| crystal | symmetry | system | theory | refractive index at 589 nm, if that lies below the direct gap | birefringence at 589 nm, if that lies below the direct gap |
|---|---|---|---|---|---|
| In3AlP4 | I-42m | gap: HSE06, wavelength: 589, thickness: 500 | r²SCAN with independent particles and HSE06's gap, at 589 nm | 3.27 | 0.034 |
| lead zinc niobate | Cm, monoclinic | gap: HSE06, wavelength: 589, thickness: 500 | r²SCAN with independent particles and HSE06's gap, at 589 nm | 2.454 | 0.100 |
| Zn3(AsO4)2 | P21/c | gap: HSE06, wavelength: 589, thickness: 500 | r²SCAN with independent particles and HSE06's gap, at 589 nm | 1.745 | 0.037 |
| zinc tungstate | P2/c, monoclinic | gap: HSE06, wavelength: 589, thickness: 500 | r²SCAN with independent particles and HSE06's gap, at 589 nm | 2.27 | 0.152 |